When Zr₂TiAgC (P4/mmm, #123) is calculated with DFT-r2SCAN, the elastic stiffness constant C11 is 324 GPa, the elastic stiffness constant C12 is 55.0 GPa, the elastic stiffness constant C13 is 68.9 GPa, the elastic stiffness constant C33 is 305 GPa, the elastic stiffness constant C44 is 81.5 GPa and the elastic stiffness constant C66 is 76.0 GPa. We ran DFT-r2SCAN on Dy₂OS₂ (Pnma, #62) and found that its elastic stiffness constant C44 is 31.4 GPa, its elastic stiffness constant C55 is 40.6 GPa and its elastic stiffness constant C66 is 28.2 GPa. We ran DFT-r2SCAN on Ca₂CuAg (P2₁/m, #11) and found that its elastic stiffness constant C11 is 59.7 GPa, its elastic stiffness constant C12 is 32.7 GPa, its elastic stiffness constant C13 is 24.7 GPa, its elastic stiffness constant C22 is 62.1 GPa, its elastic stiffness constant C23 is 32.6 GPa and its elastic stiffness constant C33 is 54.6 GPa. We ran r²SCAN+U on AgV6O15 (Cm) and found that its elastic stiffness constant C46 is -5.8 GPa. We ran DFT-r2SCAN on Tb3Al2 (P42/mnm) and found that its elastic stiffness constant C11 is 104 GPa, its elastic stiffness constant C12 is 45.0 GPa, its elastic stiffness constant C13 is 37.1 GPa, its elastic stiffness constant C33 is 105 GPa, its elastic stiffness constant C44 is 41.2 GPa and its elastic stiffness constant C66 is 45.5 GPa. When Rb₂Zn₅Sb₄ (Cmcm, #63) is calculated with r²SCAN+rVV10, the elastic stiffness constant C11 is 86.9 GPa, the elastic stiffness constant C12 is 21.2 GPa, the elastic stiffness constant C13 is 24.6 GPa, the elastic stiffness constant C22 is 69.7 GPa, the elastic stiffness constant C23 is 12.2 GPa and the elastic stiffness constant C33 is 91.8 GPa. We ran DFT-r2SCAN on Mg₂Zn (I4/mcm, #140) and found that its elastic stiffness constant C11 is 59.5 GPa, its elastic stiffness constant C12 is 53.5 GPa, its elastic stiffness constant C13 is 40.2 GPa, its elastic stiffness constant C33 is 76.2 GPa, its elastic stiffness constant C44 is 30.4 GPa and its elastic stiffness constant C66 is 21.9 GPa. When Ge7Si9 (P1) is calculated with DFT-r2SCAN, the elastic stiffness constant C24 is 0.0 GPa, the elastic stiffness constant C25 is 0.1 GPa, the elastic stiffness constant C26 is 0.0 GPa, the elastic stiffness constant C34 is 0.0 GPa, the elastic stiffness constant C35 is 0.1 GPa and the elastic stiffness constant C36 is 0.0 GPa. When CuAu4ZnAl2 (R-3m) is calculated with DFT-r2SCAN, the elastic stiffness constant C11 is 211 GPa, the elastic stiffness constant C12 is 125 GPa, the elastic stiffness constant C13 is 105 GPa, the elastic stiffness constant C33 is 223 GPa, the elastic stiffness constant C44 is 25.4 GPa and the elastic stiffness constant C14 is -26.1 GPa. When CaMg₆Zn₂ (P4/mmm, #123) is calculated with DFT-r2SCAN, the elastic stiffness constant C11 is 46.5 GPa, the elastic stiffness constant C12 is 39.6 GPa, the elastic stiffness constant C13 is 35.8 GPa, the elastic stiffness constant C33 is 57.8 GPa, the elastic stiffness constant C44 is 30.7 GPa and the elastic stiffness constant C66 is 37.0 GPa. When ScHfCoIr (F4̄3m, #216) is calculated with DFT-r2SCAN, the elastic stiffness constant C11 is 266 GPa, the elastic stiffness constant C12 is 116 GPa and the elastic stiffness constant C44 is 85.6 GPa. We ran r²SCAN+U on Mg14NiVO16 (P4/mmm) and found that its elastic stiffness constant C11 is 325 GPa, its elastic stiffness constant C12 is 94.5 GPa, its elastic stiffness constant C13 is 93.3 GPa, its elastic stiffness constant C33 is 325 GPa, its elastic stiffness constant C44 is 144 GPa and its elastic stiffness constant C66 is 144 GPa.